Simulation summary

With WC, we obtain for Sn4ZnCu3La2 (P-4m2, #115) a DOS near EF (about ±0.4 eV) of 0.299 states/eV per atom.